DFT results

At the HISS + transition-state theory with r2SCAN prefactors level, O at an interstitial site in amorphous In-Ga-Zn oxide (In:Ga:Zn = 4:1:1 at. ratio) (averaged over sites) (remark: a learned potential made the glass; not checked against measurements; it may sooner change its charge at most sites; a lower hop is often missed) shows a log10 of the lowest-barrier hop's rate per second (charge -2, the spare oxide ion moves on, at 100 °C) of -1.7, a log10 of the lowest-barrier hop's rate per second (charge -2, the spare oxide ion moves on, at 250 °C) of 2.6 and a log10 of the lowest-barrier hop's rate per second (charge -2, the spare oxide ion moves on, at 400 °C) of 5.0.

At the r²SCAN level, CdTe in No. 216 (shear plane (110), shear direction [11̄0], remaining stresses zero) (remark: past the first instability in r2SCAN) shows a strain normal to the plane (at 49% shear strain) of -11.4 %, a strain normal to the plane (at 52.5% shear strain) of -12.0 %, a strain normal to the plane (at 56% shear strain) of -12.4 %, a strain normal to the plane (at 59.5% shear strain) of -12.5 %, a strain normal to the plane (at 61.3% shear strain) of -12.3 % and a strain normal to the plane (at 63% shear strain) of -12.0 %.